crystal; space group; system; method; result
Sr2Zn3Al; P-6m2; -; PET-OMAD-S (machine-learned potential); "second-order elastic constant C44 24.58 GPa; Hill-averaged Poisson ratio 0.291; longitudinal sound velocity vl (polycrystalline) 3.651 km s⁻¹; shear sound speed (polycrystalline) 1.982 km s⁻¹; θD from elastic constants 226.2 K"
Ta3WSe6; R3; -; PET-OMAD-S (machine-learned potential); "second-order elastic constant C44 109.9 GPa; Hill-averaged Poisson ratio 0.292; longitudinal sound velocity vl (polycrystalline) 4.502 km s⁻¹; shear sound speed (polycrystalline) 2.442 km s⁻¹; θD from elastic constants 301.4 K"
V4WC4O; R-3m; -; PET-MAD-S 1.6 (machine-learned potential); "second-order elastic constant C44 127.9 GPa; Hill-averaged Poisson ratio 0.293; longitudinal sound velocity vl (polycrystalline) 7.350 km s⁻¹; shear sound speed (polycrystalline) 3.979 km s⁻¹; θD from elastic constants 628.2 K"
Co4Si5; I4/mmm; -; SevenNet-0 (machine-learned potential); "second-order elastic constant C44 85.38 GPa; Hill-averaged Poisson ratio 0.419; longitudinal sound velocity vl (polycrystalline) 6.597 km s⁻¹; shear sound speed (polycrystalline) 2.469 km s⁻¹; θD from elastic constants 377.6 K"
Ba2InSbO6; P4/mmm; -; MACE-MPA-0 (machine-learned potential); "second-order elastic constant C44 64.94 GPa; Hill-averaged Poisson ratio 0.236; longitudinal sound velocity vl (polycrystalline) 5.525 km s⁻¹; shear sound speed (polycrystalline) 3.249 km s⁻¹; θD from elastic constants 434.2 K"
Fe7InN2; P4/mmm; -; MACE-MPA-0 (machine-learned potential); "second-order elastic constant C44 78.76 GPa; Hill-averaged Poisson ratio 0.300; longitudinal sound velocity vl (polycrystalline) 5.841 km s⁻¹; shear sound speed (polycrystalline) 3.123 km s⁻¹; θD from elastic constants 464.6 K"
Sc2TiIn; P4/mmm; on the lattice of Sc2ZrIn; PET-OMat-S (machine-learned potential); "second-order elastic constant C44 54.20 GPa; Hill-averaged Poisson ratio 0.280; longitudinal sound velocity vl (polycrystalline) 4.479 km s⁻¹; shear sound speed (polycrystalline) 2.476 km s⁻¹; θD from elastic constants 287.9 K"
ordered Sn1.5Ge3.5C3; R3m; -; MACE-MPA-0 (machine-learned potential); "second-order elastic constant C44 4.71 GPa; Hill-averaged Poisson ratio 0.405"